First-principles data

Q: What does LDA give for a neutral vacant N site (Va_N) (site 4 of 6) in In4GaAlN6 [P3m1] (pure-element reservoirs, 36-atom supercell)?
A: The defect formation energy is 2.56 eV.

Q: What does PET-MAD-S 1.6 (machine-learned potential) give for triclinic RuP4 (001) (film 11.7 angstroms in thickness)?
A: The surface energy is 1.48 J/m2.

Q: What does EAM (force field) give for CuAl4 (001) [C2/m] (film 11.9 angstroms in thickness)?
A: The surface energy is 0.97 J/m2.

Q: What does PBEsol give for the (100) surface of Na3In [I4/mmm] (9.7 Å film)?
A: The mean distance to the nearest neighbour is 3.244 Å, the distance between the film's outermost nuclei is 7.700 Å and the shortest distance between two atoms is 3.191 Å.

Task: estimate the PET-OMat-S (machine-learned potential) result for a neutral vacant S site (Va_S) in CuInS2 [P63/mmc] (pure-element reservoirs, 32-atom supercell).
Answer: defect formation energy 2.35 eV

Task: estimate the PBE+D3(BJ) result for HgIn2S4 thiospinel.
Answer: calculated band gap 0.64 eV
Experimentally, HgIn2S4 (Fd-3m) has a band gap of 2.0 eV (spinel, 300 K, direct, optical).

Q: What does LDA give for substitutional Bi on the Se site (Bi_Se) (site 3 of 5) in ordered WS0.75Se1.25 [P3m1] (substitution level 1/15) (remark: doubtful)?
A: The net spin moment of the cell is 0.356 μB and the largest spin moment on one atom is 0.114 μB.

Task: estimate the r2SCAN result for a substitutional Al dopant (Al_Si) in Si (1.85% Al substitution) (remark: doubtful).
Answer: net spin moment of the cell 0.239 μB and largest spin moment on one atom 0.009 μB

Q: What does PBEsol give for a neutral vacant Si site (Va_Si) (next to 4 Si) in ordered Sn0.25Si0.75 [P3m1] (calculated in a cell of 36 atoms) (remark: doubtful)?
A: The net spin moment of the cell is 0.236 μB and the largest spin moment on one atom is 0.022 μB.

Task: estimate the r2SCAN+D3(BJ) result for a neutral vacant Mg site (Va_Mg) (site 2 of 2) in ordered Mg2Ge0.5Si0.5O4 [P3m1] (calculated in a cell of 28 atoms).
Answer: net spin moment of the cell 2 μB and largest spin moment on one atom 0.326 μB

Q: What does LAK give for the neutral Li interstitial (Li_i) in ordered W0.5Mo0.5S1.5Se0.5 [P3m1] (pure-element reservoirs, 24-atom supercell) (remark: doubtful: it includes the strain energy of another functional's geometry)?
A: The defect formation energy is -0.22 eV.

Task: estimate the HSE06@PBE result for RbBSe3 (001) [P21/c] (film 8.9 angstroms in thickness).
Answer: calculated band gap 2.68 eV